Calculated properties

Calculations on a substitutional carbon impurity at the oxygen site in monoclinic ZrO2 (O site with 3 Zr ligands, mean bond length 2.09 Å, net spin moment 1 μB when the charge is +3 and 2 μB when it is +2) with DD-r2SCAN (remark: it has rearranged away from the named sites; one charge is never the lowest (negative U); the spin is unsure; one vibration describes it poorly; such values missed their lab check) yield a S (q = +3, from the q = +2 geometry) of 26, an effective phonon energy ħΩ in charge state +3, along the +3/+2 configuration coordinate of 80 meV and an effective phonon energy ħΩ in charge state +2, along the +3/+2 configuration coordinate of 33 meV.

Calculations on a germanium vacancy in hexagonal GeO2 (net magnetization 0 μB (q = 0), 1 μB (q = -1), metastable geometry for q = 0) with HSE (remark: a lower electronic state was found; it has rearranged away from the named sites; one charge is never the lowest (negative U); one vibration describes it poorly; such values missed their lab check) yield a S (q = 0, from the q = -1 geometry) of 97, an effective phonon energy ħΩ in charge state 0, along the 0/-1 configuration coordinate of 38 meV and an effective phonon energy ħΩ in charge state -1, along the 0/-1 configuration coordinate of 53 meV.

Calculations on F on N's site next to S on N's site in wurtzite GaN in P63mc (net spin 0 μB at charge +3 and 1 μB at charge +2, in a metastable form at charge +3) with HISS (remark: one charge is never the lowest (negative U); the pair isn't bound at some charges; one vibration describes it poorly; from an extrapolated curve; such values missed their lab check) yield a S (q = +2, from the q = +3 geometry) of 45.

With r²SCAN, we obtain for a substitutional phosphorus impurity at the silicon site adjacent to a substitutional phosphorus impurity at the silicon site in alpha-quartz SiO2 in #154 (N↑ − N↓ equivalent to 0 μB at q = +2 and 1 μB at q = +1) (remark: one charge is never the lowest (negative U); the pair isn't bound at some charges; one vibration describes it poorly; such values missed their lab check) a S (q = +2, from the q = +1 geometry) of 89, an effective phonon energy ħΩ in charge state +2, along the +2/+1 configuration coordinate of 38 meV and an effective phonon energy ħΩ in charge state +1, along the +2/+1 configuration coordinate of 34 meV.